formula  system  method  remark  result
isolated neutral P–La diatomic system  ΔE = E_pair − ΣE_atom, lowest electronic state identified  scalar-relativistic Hartree-Fock  not checked against measurements  interaction potential at an internuclear distance of 0.25 Å 8807.8 eV; interaction potential at an internuclear distance of 0.3 Å 5844.2 eV; interaction potential at an internuclear distance of 0.35 Å 3944.6 eV; interaction potential at an internuclear distance of 0.4 Å 2758.9 eV; interaction potential at an internuclear distance of 0.45 Å 2002.8 eV; interaction potential at an internuclear distance of 0.5 Å 1499.7 eV
isolated neutral B–Ti diatomic system  ΔE = E_pair − ΣE_atom, lowest electronic state identified  scalar-relativistic MP2  not checked against measurements; less sure, as one determinant describes the pair poorly  interaction potential at an internuclear distance of 1 Å 18.76 eV; interaction potential at an internuclear distance of 1.6 Å -1.718 eV
isolated neutral Cl–As diatomic system  ΔE = E_pair − ΣE_atom, lowest electronic state identified  scalar-relativistic Hartree-Fock  not checked against measurements  interaction potential at an internuclear distance of 0.2 Å 10494.3 eV; interaction potential at an internuclear distance of 0.25 Å 6454.8 eV; interaction potential at an internuclear distance of 0.3 Å 4173.9 eV; interaction potential at an internuclear distance of 0.35 Å 2841.5 eV; interaction potential at an internuclear distance of 0.4 Å 2027.3 eV; interaction potential at an internuclear distance of 0.45 Å 1498.7 eV
isolated neutral H–Mo diatomic system  ΔE = E_pair − ΣE_atom, lowest electronic state identified  scalar-relativistic LDA  not checked against measurements  interaction potential at an internuclear distance of 0.25 Å 556.6 eV; interaction potential at an internuclear distance of 0.3 Å 385.6 eV; interaction potential at an internuclear distance of 0.35 Å 277.2 eV; interaction potential at an internuclear distance of 0.4 Å 202.7 eV; interaction potential at an internuclear distance of 0.45 Å 149.6 eV; interaction potential at an internuclear distance of 0.5 Å 111.2 eV
isolated neutral Sb–Xe diatomic system  ΔE = E_pair − ΣE_atom, lowest electronic state identified  scalar-relativistic LDA  not checked against measurements  interaction potential at an internuclear distance of 0.8 Å 779.8 eV; interaction potential at an internuclear distance of 0.9 Å 498.3 eV; interaction potential at an internuclear distance of 1 Å 321.2 eV; interaction potential at an internuclear distance of 1.1 Å 211.8 eV; interaction potential at an internuclear distance of 1.2 Å 143.5 eV; interaction potential at an internuclear distance of 1.3 Å 99.28 eV
an isolated pair of neutral Be and Tc atoms  lowest electronic state found, relative to the separate atoms  scalar-relativistic MP2  not checked against measurements  interaction potential at an internuclear distance of 0.35 Å 1028.5 eV; interaction potential at an internuclear distance of 0.4 Å 723.2 eV; interaction potential at an internuclear distance of 0.45 Å 520.7 eV; interaction potential at an internuclear distance of 0.5 Å 383.8 eV; interaction potential at an internuclear distance of 0.6 Å 221.3 eV; interaction potential at an internuclear distance of 0.7 Å 133.3 eV
isolated neutral Sc–Cr diatomic system  ΔE = E_pair − ΣE_atom, lowest electronic state identified  scalar-relativistic Hartree-Fock  not checked against measurements  interaction potential at an internuclear distance of 0.5 Å 972.6 eV; interaction potential at an internuclear distance of 0.6 Å 539.7 eV; interaction potential at an internuclear distance of 0.7 Å 294.4 eV; interaction potential at an internuclear distance of 0.8 Å 173.8 eV; interaction potential at an internuclear distance of 0.9 Å 109.1 eV; interaction potential at an internuclear distance of 1 Å 70.12 eV
isolated neutral K–W diatomic system  ΔE = E_pair − ΣE_atom, lowest electronic state identified  scalar-relativistic MP2  not checked against measurements; lacks spin-orbit coupling, which matters here  interaction potential at an internuclear distance of 1 Å 142.1 eV; interaction potential at an internuclear distance of 1.1 Å 91.95 eV; interaction potential at an internuclear distance of 1.2 Å 60.73 eV; interaction potential at an internuclear distance of 1.3 Å 40.51 eV; interaction potential at an internuclear distance of 1.4 Å 27.26 eV; interaction potential at an internuclear distance of 1.5 Å 18.28 eV
an isolated pair of neutral Y and Nb atoms  lowest electronic state found, relative to the separate atoms  scalar-relativistic LDA  not checked against measurements  interaction potential at an internuclear distance of 1.4 Å 28.23 eV; interaction potential at an internuclear distance of 1.5 Å 15.83 eV; interaction potential at an internuclear distance of 1.6 Å 7.846 eV; interaction potential at an internuclear distance of 1.8 Å -0.160 eV; interaction potential at an internuclear distance of 2 Å -2.691 eV; interaction potential at an internuclear distance of 2.2 Å -3.445 eV
an isolated pair of neutral H and C atoms  lowest electronic state found, relative to the separate atoms  scalar-relativistic ωB97M-V  not checked against measurements  interaction potential at an internuclear distance of 0.25 Å 128.5 eV; interaction potential at an internuclear distance of 0.3 Å 89.37 eV; interaction potential at an internuclear distance of 0.35 Å 62.87 eV; interaction potential at an internuclear distance of 0.4 Å 44.30 eV; interaction potential at an internuclear distance of 0.45 Å 31.03 eV; interaction potential at an internuclear distance of 0.5 Å 21.42 eV
isolated neutral Ga–Ta diatomic system  ΔE = E_pair − ΣE_atom, lowest electronic state identified  scalar-relativistic ωB97M-V  not checked against measurements  interaction potential at an internuclear distance of 0.8 Å 449.1 eV; interaction potential at an internuclear distance of 0.9 Å 271.3 eV
an isolated pair of neutral Mn and Bi atoms  lowest electronic state found, relative to the separate atoms  scalar-relativistic MP2  not checked against measurements  interaction potential at an internuclear distance of 0.45 Å 3640.9 eV; interaction potential at an internuclear distance of 0.5 Å 2645.1 eV; interaction potential at an internuclear distance of 0.6 Å 1435.5 eV; interaction potential at an internuclear distance of 0.7 Å 811.3 eV; interaction potential at an internuclear distance of 0.8 Å 485.4 eV; interaction potential at an internuclear distance of 0.9 Å 304.9 eV
an isolated pair of neutral Fe and Xe atoms  lowest electronic state found, relative to the separate atoms  scalar-relativistic CCSD(T)  not checked against measurements; less sure, as one determinant describes the pair poorly  interaction potential at an internuclear distance of 1.2 Å 72.29 eV; interaction potential at an internuclear distance of 2.4 Å 1.368 eV
isolated neutral Zr–Rh diatomic system  ΔE = E_pair − ΣE_atom, lowest electronic state identified  scalar-relativistic MP2  not checked against measurements; far from CCSD(T), as second order isn't enough  interaction potential at an internuclear distance of 1.4 Å 16.98 eV; interaction potential at an internuclear distance of 1.5 Å 6.430 eV; interaction potential at an internuclear distance of 1.6 Å -0.044 eV; interaction potential at an internuclear distance of 1.8 Å -6.111 eV
isolated neutral Ga–As diatomic system  ΔE = E_pair − ΣE_atom, lowest electronic state identified  scalar-relativistic MP2  not checked against measurements  interaction potential at an internuclear distance of 0.25 Å 10404.2 eV; interaction potential at an internuclear distance of 0.7 Å 529.8 eV; interaction potential at an internuclear distance of 0.8 Å 297.3 eV; interaction potential at an internuclear distance of 0.9 Å 170.9 eV; interaction potential at an internuclear distance of 1 Å 102.1 eV; interaction potential at an internuclear distance of 1.1 Å 62.86 eV
isolated neutral Ba–La diatomic system  ΔE = E_pair − ΣE_atom, lowest electronic state identified  scalar-relativistic LDA  not checked against measurements  interaction potential at an internuclear distance of 0.35 Å 10986.0 eV; interaction potential at an internuclear distance of 0.4 Å 7562.7 eV; interaction potential at an internuclear distance of 0.45 Å 5383.7 eV; interaction potential at an internuclear distance of 0.5 Å 3811.5 eV; interaction potential at an internuclear distance of 0.6 Å 2074.5 eV; interaction potential at an internuclear distance of 0.7 Å 1253.2 eV
isolated neutral As–Cs diatomic system  ΔE = E_pair − ΣE_atom, lowest electronic state identified  scalar-relativistic MP2  not checked against measurements  interaction potential at an internuclear distance of 0.7 Å 885.2 eV; interaction potential at an internuclear distance of 0.8 Å 537.4 eV; interaction potential at an internuclear distance of 0.9 Å 334.8 eV; interaction potential at an internuclear distance of 1 Å 217.3 eV; interaction potential at an internuclear distance of 1.1 Å 145.7 eV; interaction potential at an internuclear distance of 1.2 Å 99.52 eV
isolated neutral Ar–Ta diatomic system  ΔE = E_pair − ΣE_atom, lowest electronic state identified  scalar-relativistic r²SCAN  not checked against measurements; lacks spin-orbit coupling, which matters here  interaction potential at an internuclear distance of 1.6 Å 13.07 eV; interaction potential at an internuclear distance of 1.8 Å 5.843 eV; interaction potential at an internuclear distance of 2 Å 2.565 eV; interaction potential at an internuclear distance of 2.2 Å 1.148 eV; interaction potential at an internuclear distance of 2.4 Å 0.555 eV; interaction potential at an internuclear distance of 2.6 Å 0.297 eV
an isolated pair of neutral N and Rh atoms  lowest electronic state found, relative to the separate atoms  scalar-relativistic ωB97M-V  not checked against measurements  interaction potential at an internuclear distance of 0.45 Å 865.3 eV; interaction potential at an internuclear distance of 0.5 Å 643.4 eV; interaction potential at an internuclear distance of 0.6 Å 355.7 eV; interaction potential at an internuclear distance of 0.7 Å 191.9 eV; interaction potential at an internuclear distance of 0.8 Å 103.2 eV; interaction potential at an internuclear distance of 0.9 Å 55.31 eV
isolated neutral Li–Fe diatomic system  ΔE = E_pair − ΣE_atom, lowest electronic state identified  scalar-relativistic r²SCAN  not checked against measurements  interaction potential at an internuclear distance of 1.3 Å 3.548 eV; interaction potential at an internuclear distance of 1.4 Å 2.230 eV; interaction potential at an internuclear distance of 1.5 Å 1.269 eV; interaction potential at an internuclear distance of 1.6 Å 0.546 eV; interaction potential at an internuclear distance of 1.8 Å -0.405 eV; interaction potential at an internuclear distance of 2 Å -0.898 eV
isolated neutral Mn–Ir diatomic system  ΔE = E_pair − ΣE_atom, lowest electronic state identified  scalar-relativistic PBE0  not checked against measurements  interaction potential at an internuclear distance of 0.3 Å 10562.6 eV; interaction potential at an internuclear distance of 0.35 Å 7009.2 eV; interaction potential at an internuclear distance of 0.4 Å 4750.5 eV; interaction potential at an internuclear distance of 0.45 Å 3319.7 eV; interaction potential at an internuclear distance of 0.5 Å 2385.9 eV; interaction potential at an internuclear distance of 0.6 Å 1294.8 eV
isolated neutral Mg–Kr diatomic system  ΔE = E_pair − ΣE_atom, lowest electronic state identified  scalar-relativistic CCSD(T)  not checked against measurements  interaction potential at an internuclear distance of 3 Å 0.302 eV; interaction potential at an internuclear distance of 3.25 Å 0.170 eV; interaction potential at an internuclear distance of 3.5 Å 0.093 eV; interaction potential at an internuclear distance of 3.75 Å 0.050 eV
isolated neutral Si–Re diatomic system  ΔE = E_pair − ΣE_atom, lowest electronic state identified  scalar-relativistic r²SCAN  not checked against measurements  interaction potential at an internuclear distance of 0.6 Å 815.4 eV; interaction potential at an internuclear distance of 0.7 Å 480.6 eV; interaction potential at an internuclear distance of 0.8 Å 296.9 eV
system of two uncharged Mo atoms in free space  ΔE = E_pair − ΣE_atom, lowest electronic state identified  scalar-relativistic ωB97M-V  not checked against measurements  interaction potential at an internuclear distance of 0.7 Å 860.2 eV; interaction potential at an internuclear distance of 0.8 Å 514.4 eV; interaction potential at an internuclear distance of 0.9 Å 302.1 eV; interaction potential at an internuclear distance of 1 Å 176.9 eV; interaction potential at an internuclear distance of 1.1 Å 103.5 eV; interaction potential at an internuclear distance of 1.2 Å 59.72 eV